Computed values

* amorphous SiO2 surface carrying 4.1 × 10¹⁴ OH/cm², band of the antisymmetric deformation of SiH3 bonded to O (2 modes per cell) at the reacting site after the step O-H* + SiH3(NiPr2) → O-SiH3* + HNiPr2, lateral cell size 1.5 nm²: DFT (PBEsol) (remark: not checked against measurements; one small patch, and a learned potential made the glass; the product may have lower forms) IR intensity per cell from the dynamic dipole normal to the surface 38 km/mol
* Ir (iridium) [Fm-3m], (111) cleavage through a layer of substitutional Ca on Ir sites, Ca coverage 3.91 atoms nm⁻² or 1 per 4 primitive 1×1 cells, no net cell charge, cleavage through a 2.22 Å interlayer gap: r2SCAN meta-GGA (remark: not checked against measurements) change in rigid work of separation per Ca atom relative to the pure crystal -0.56 eV, maximum traction under rigid separation 37.0 GPa, relative shift of the maximum traction from the pure-crystal value -13.0 %
* CoAl (cobalt monoaluminide) [Pm-3m], uniaxial tension along [111] superimposed on a constant hydrostatic pressure of 8 GPa, other stress components relaxed, stress and strain relative to the hydrostatic state: r2SCAN meta-GGA (remark: run without spin, though a magnetic state lies lower at the highest stress) lateral strain normal to both the tensile axis and [1-10] at 15% elongation -2.8 %, lateral strain normal to both the tensile axis and [1-10] at 17.5% elongation -3.3 %, lateral strain normal to both the tensile axis and [1-10] at 20% elongation -3.8 %, lateral strain normal to both the tensile axis and [1-10] at 22.5% elongation -4.3 %, lateral strain normal to both the tensile axis and [1-10] at 25% elongation -4.7 %, lateral strain normal to both the tensile axis and [1-10] at 27.5% elongation -5.2 %
* film of SiO2 on (110) Si0.75Ge0.25 fully strained to Si, O atom (bonded to 2 Si at 1.63 to 1.64 Å with an angle of 125°; 2.5 Å from the defect's centre; 1.1 Å into the amorphous SiO2 from the interface) at interstitial H (charge +1; 1.4 Å into the Si0.75Ge0.25 from the interface) in a stack: HSE06 ΔSCF (remark: atoms' shifts narrowly missed their lab check; one small model of the interface) O 1s CLS vs. the same atom with the defect absent 0.73 eV
* pristine rhodium (111) substrate, Zn atom (bonded to 3 Rh of the surface) of the adsorbed product of the step ZnEt* → Zn* + Et* (earlier: ZnEt2 dissociates at its bond to Et), surface coverage 1.01 nm⁻²: r2SCAN on r2SCAN+rVV10 geometries (remark: the product may have lower forms) ground-state Bader charge of Zn 0.29 e, Bader charge of Zn with the core hole (hole charge included) 0.47 e, screening electrons gained by the adsorbate with the core hole (Bader count, which overstates charge transfer) 0.81
* a free-standing (011) film of 8 cation layers cut from polar orthorhombic (Pca21) HfO2, polar axis c, at -3% biaxial strain, with 1 × (OH⁻ added on the positive face and H⁺ added on the negative face) per 35 Å² cell: r2SCAN on r2SCAN+rVV10 geometries (remark: not checked against measurements; the bare film is only metastable; it may have no barrier to the lower form; only metastable) H2O adsorption energy per pair of charges placed on the faces, relative to the clean slab (negative if exothermic) -4.463 eV
* Ge (germanium) [Fd-3m], ordered substitutional alloy with Sb occupying 1/16 of the Ge sites, cell formula Ge15Sb, SG R3m, charge 0, tensile axis [111], other σij = 0: HSE06 on r2SCAN geometries (remark: not checked against measurements; a rough estimate, from a coarse k-mesh; earlier instabilities weren't tested) ideal tensile strength estimated at the r2SCAN peak strain 12.3 GPa
* heavily antimony-doped InP (F-43m, 1.2×10²¹ dopant atoms/cm³ on 6.25% of the phosphorus sites), neutral dopants in a periodic supercell, lattice constants fixed at the undoped r2SCAN+rVV10 values, without SOC: LAK on r2SCAN geometries (remark: not checked against measurements) energy shift upon doping of the lowest component of the split valence band maximum -0.705 eV, SW of the lowest VBM sublevel 8 %, energy shift upon doping of the second-lowest component of the split valence band maximum 0.139 eV, weight of the second-lowest split VBM level in the spectral function 91 %
* β-ZrF4(100) decorated with a single ZrF4 unit, ligand transfer F* + SnCl4 → Cl* + SnFCl3, which hands Cl to the added Zr atom (originally bonded to 6 F), lateral cell area of 1.54 nm²: r2SCAN+rVV10 (remark: the saddle may be that of another motion) zero-point energy contribution to the activation energy from the adsorbed state -0.01 eV, zero-point energy correction to the transition-state energy, relative to the separated reactants 0.03 eV
* the reaction Ru(EtCp)2* → Ru(cyclo[C(CHCH3)CHCHCHCH])(EtCp)* + H* on Al-terminated RuAl(100) precovered with 1.9 CH3CH(CH2)CH3 per nm², 1.61 nm² cell: optB88-vdW//rev-vdW-DF2 (remark: the same calculation in rev-vdW-DF2 missed its lab check on clean surfaces' barriers; any barrier to entering the layer is left out) apparent activation energy relative to the gas-phase reactant -0.07 eV
* pristine (001) facet of C54-type TiSi2, N atom (bonded to 2 H and C, and to Ti of the surface) of intact adsorbed MeNH2, surface coverage 0.64 nm⁻²: r2SCAN on r2SCAN+rVV10 geometries (remark: the thin slab distorts; the surface is metastable, as it has a lower form) ground-state Bader charge of N -1.27 e, Bader charge of N with the core hole (hole charge included) -1.31 e, screening electrons gained by the adsorbate with the core hole (Bader count, which overstates charge transfer) 0.41
* La2O3 (lanthanum sesquioxide) [P-3m1], A-type phase, stretched along [2-1-10] under uniaxial stress: DFT (PBEsol) (remark: past the first instability in r2SCAN) true tensile stress at 7.5% strain 6.51 GPa, true tensile stress at 10% strain 8.47 GPa, true tensile stress at 12.5% strain 10.4 GPa, true tensile stress at 15% strain 12.1 GPa, true tensile stress at 17.5% strain 13.5 GPa, true tensile stress at 20% strain 14.7 GPa
* Ti-doped polar orthorhombic Hf0.5Zr0.5O2 (Pca2₁) with Ti on 12.5% of cation sites, uniform cation-plane-crossing switching path through Pbcm (oxygen crosses), (111) film, ε_biax = +2%, one quasirandom Hf14Zr14Ti4O64 cell: DFT-LDA (remark: the same calculation in r2SCAN+rVV10 missed its lab check; real films switch at far lower fields) forward intrinsic coercive field (maximum-slope estimate from the switching path) 14.1 MV/cm, intrinsic switching field from the maximum slope of the energy path, backward 16.2 MV/cm
* 4H-SiC(0001):H (1 H per top Si), etch step (*C)3Si(OH) + H2O(g) → (*C)2Si(OH)2 + *CH (H2O breaking the Si-C back bond), periodic slab with a lateral area of 0.98 nm²: transition-state theory on RPBE//r2SCAN+rVV10 (remark: r2SCAN+rVV10 missed its lab check on barriers; on the hexagonally stacked one of this polytype's two terraces) common logarithm of the rate in s⁻¹ per empty site for crossing the barrier from the gas at 1 Torr and 25 °C -54.8, common logarithm of the rate in s⁻¹ per empty site for crossing the barrier from the gas at 1 Torr and 250 °C -30.7, common logarithm of the rate in s⁻¹ per empty site for crossing the barrier from the gas at 1 Torr and 600 °C -17.7
* GaAs (gallium monoarsenide) [F-43m], Cr_Ga at the Ga core of the perfect 60° dislocation, Burgers vector 1/2⟨110⟩, line along ⟨110⟩, glide plane (111), core structure: glide set, with a 5/7 ring and a single period, one defect per 16.0 Å of line: r2SCAN meta-GGA (remark: not checked against measurements; includes the potential of a charged line, which depends on the cell) (0/-1) transition level above the bulk valence band maximum for the defect at the dislocation core 0.41 eV
* a-Ga-Zn-O (cation ratio Ga:Zn = 2:1), O atom (bonded to 1 Ga and 3 Zn; 2.94 Å from the defect) at interstitial H (charge -1; as H on metal; nearest metals Ga at 1.6 Å, Ga at 2.7 Å, Zn at 3.0 Å, Zn at 3.0 Å and Ga at 3.1 Å): r2SCAN meta-GGA (remark: such values missed their lab check; a learned potential made the glass; usually not the lowest form at this charge) ¹⁷O QCC (C_Q) 2.69 MHz, ηQ 0.63
* pristine gold (111) substrate, C atom (in C2H6Al; bonded to 3 H and Al; one of 2 alike) of the adsorbed product of the step AlMe3 → AlMe2* + Me*, surface coverage 0.86 nm⁻²: r2SCAN on r2SCAN+rVV10 geometries (remark: the real surface's full reconstruction is left out; the product may have lower forms) ground-state Bader charge of C -0.73 e, Bader charge of C with the core hole (hole charge included) -1.37 e, screening electrons gained by the adsorbate with the core hole (Bader count, which overstates charge transfer) 0.39
* fluorinated anatase TiO2(101) at 10.3 F/nm², reaction Ti* + 4 F* + 3 HNMe2(g) → Ti vacancy + TiF(NMe2)3(g) + 3 HF(g) at a top Ti atom (originally bonded to 4 O and 2 F), lateral cell area of 1.16 nm²: rev-vdW-DF2//r2SCAN+rVV10 (remark: r2SCAN+rVV10 missed its lab check on which materials etch) ΔE_rxn per atom removed (overall reaction) 5.58 eV
* dissociation of adsorbed AlH(CH3)2 into Al(CH3)2* and H* on Al-terminated Al3Ta(110) bearing 8.6 CH3 per nm², simulation cell of 1.4 nm² in the surface plane: harmonic transition-state theory on optB88-vdW//rev-vdW-DF2 (remark: the same calculation in rev-vdW-DF2 missed its lab check on clean surfaces' barriers; the layer has a lower arrangement that the search missed; the layer rearranges into a higher form than its reference, and a lower one may exist) base-10 logarithm of the reaction probability per incident gas molecule at 300 °C, if not blocked by the layer -16.0
* In_As near the HfO2/In-terminated InAs(001) interface, 1.1 Å into the InAs from interface 2, the lower cation-terminated (001) face of InAs against HfO2, at a site bonded to 4 In: TASK (remark: one site in one model; includes a wider rearrangement of the stack; not converged with the cell's size; its depth differs with its charge; the same calculation in HSE06 missed its lab check) effective correlation energy U (negative for negative-U behavior), charge state +2 0.48 eV, effective correlation energy U (negative for negative-U behavior), charge state +1 -0.30 eV
* fluorinated α-Al2O3(0001), θ(F) = 10.2 nm⁻², reaction Al* + THF(g) → Al(THF)* at a top Al atom (originally bonded to 3 F and 3 O), 1.37 nm² cell of a rebuilt version of the surface: RPBE//r2SCAN+rVV10 (remark: not checked against measurements; the surface has many rebuilt forms, and lower ones may exist) ligand uptake energy (negative = exothermic) -1.21 eV
* cubic Y2O3 [Ia-3], Ca on Y's site next to interstitial H, charge 0, on the Y site with 6 O at 2.28 Å, atom: O with 1 H at 0.99 Å, 3 Y at 2.34 to 2.62 Å, 1 Ca at 2.45 Å and 1 O at 2.80 Å, 1.0 Å from the defect: r2SCAN meta-GGA ground-state Bader charge of O -1.43 e, defect-induced change in the Bader charge on oxygen 0.04 e
* NiAl (nickel monoaluminide) [Pm-3m], tin atoms randomly occupying aluminum lattice sites, defect-to-lattice-site ratio 25.0:100, corresponding to 50% of the aluminum positions: DFT (PBEsol) (remark: the lattice partly rebuilt itself on relaxing; a cell changed shape, which a film might not allow) density of states at the Fermi level 0.36 states/(eV atom)
* Al(Me-amd)(CH3)2 on the Al-terminated Ni2Al3(10-11) surface, Me-amd: N,N'-dimethylacetamidinate: detailed balance with unit sticking on r2SCAN+rVV10//rev-vdW-DF2 (remark: the same calculation in rev-vdW-DF2 missed its lab check on binding energies) log10(k_des/s⁻¹) at 200 °C -3.9, log10(k_des/s⁻¹) at 300 °C 0.5, log10(k_des/s⁻¹) at 400 °C 3.6
* surface reaction CH3CH2I_ads → C2H5_ads + I_ads on Mo(110) with 10.7 × 10¹⁴ cm⁻² of preadsorbed CO, simulation cell of 1.12 nm² in the surface plane: harmonic transition-state theory on r2SCAN+rVV10//rev-vdW-DF2 (remark: the same calculation in rev-vdW-DF2 missed its lab check on clean surfaces' barriers) log₁₀ of the forward rate constant kf (s⁻¹) at 200 °C 2.2, log₁₀ of the forward rate constant kf (s⁻¹) at 300 °C 4.2, log₁₀ of the forward rate constant kf (s⁻¹) at 400 °C 5.5, log10 of the reverse rate coefficient in s⁻¹ per surface site at 300 °C, for unit coverages of the reacting species -7.8, base-10 logarithm of the reaction probability per incident gas molecule at 300 °C, if not blocked by the layer -7.6
* cation-deficient wurtzite ZnO with 6.25% of cation sites vacant to compensate Ga on 12.5% of cation sites, zero external stress, random alloy modelled by one Zn39Ga6O48 SQS: r2SCAN meta-GGA (remark: not checked against measurements) static dielectric tensor component ε11 = ε22 at constant strain (3 ∥ c) 8.61, clamped static relative permittivity along the c axis 9.85
* elementary step Ru(acac)2(CO)2(ads) → Ru(acac)(CO)2(ads) + acac(ads) on NH-precovered Ru(0001) (3.8 NH/nm²), 1.59 nm² cell, acac: acetylacetonate: harmonic transition-state theory on optB88-vdW//rev-vdW-DF2 (remark: the same calculation in rev-vdW-DF2 missed its lab check on clean surfaces' barriers; any barrier to entering the layer is left out; DFT didn't follow the whole path; may be too fast, as any rise to the separated fragments isn't counted) base-10 logarithm of the reaction probability per incident gas molecule at 300 °C, if not blocked by the layer 0.0
* amorphous InGaZnO4 (cooled at 3 K/ps), O atom (bonded to 3 In and 1 Zn; 3.22 Å from the defect) at an O vacancy holding one H (charge +1; as H on metal; the missing O was bonded to 1 In, 1 Ga and 1 Zn; nearest metals Ga at 1.9 Å, Zn at 1.9 Å, In at 2.2 Å, Ga at 3.5 Å and Ga at 3.5 Å): r2SCAN meta-GGA (remark: not checked against measurements; a learned potential made the glass; without the cell's charged background, about 0.2 eV higher per unit of positive charge; with the core hole its sign may differ) O 1s binding energy shift in the initial-state approximation, relative to the O mean in the pristine film 0.02 eV, initial-state oxygen 1s core-electron binding energy minus that of the same atom without the defect 0.00 eV
* amorphous 1:3:6 indium-gallium-zinc oxide, Ga atom (bonded to 4 O; 3.30 Å from the defect) at interstitial H (charge -1; as a hydroxyl; nearest metals Ga at 2.5 Å, Zn at 2.7 Å, Ga at 2.8 Å, Zn at 2.9 Å and In at 2.9 Å): r2SCAN meta-GGA (remark: such values missed their lab check; a learned potential made the glass; metals trap two of the electrons, and in HSE06 such forms are almost never as stable as charge +1; includes a lasting rearrangement of the glass) NQCC C_Q for Ga-71 -15.9 MHz, ηQ 0.64
* cubic boron monoarsenide, Ta_{i} migration, path: the lowest for long-range travel, charge 0: DFT (PBEsol) (remark: a rival form or path lies close; not checked against measurements) pressure derivative of the migration barrier, dE_m/dP 7.3 Å³, minimum ∂Em/∂ε_biax over orientations, (001) plane, tensile strain positive -138 meV/%, biaxial strain sensitivity of the activation energy for migration, (001) plane, tension positive, signed maximum over orientations -66 meV/%, minimum strain derivative of the migration barrier over orientations, uniaxial stress along [110] (tensile strain positive) -190 meV/%, upper limit over orientations of the slope of hopping barrier versus tensile strain, uniaxial loading along [110] 88 meV/%
* vapor-phase oxidative addition (OA) step PtCl2(CO) + HF → PtHCl2F(CO): transition-state theory with Eckart tunneling on PBE0-D3(BJ)//ωB97X-D3(BJ) (remark: the same calculation in ωB97M-V missed its lab check on rates; may be far slower at low pressure) log10 of the high-pressure-limit rate constant (cm³ molecule⁻¹ s⁻¹) at 100 °C -28.7, log10 of the high-pressure-limit rate constant (cm³ molecule⁻¹ s⁻¹) at 200 °C -25.4, log10 of the high-pressure-limit rate constant (cm³ molecule⁻¹ s⁻¹) at 300 °C -23.2, log10 of the high-pressure-limit rate constant (cm³ molecule⁻¹ s⁻¹) at 400 °C -21.6
* Al on Si's site near the interface of SiO2 on Si(001) (model 3), interface 2, depth 1.6 Å into a-SiO2, 4 oxygen neighbors: TASK (remark: one site in one model; shallow levels aren't counted) stable charge q for EV ≤ EF ≤ EC of Si -1 e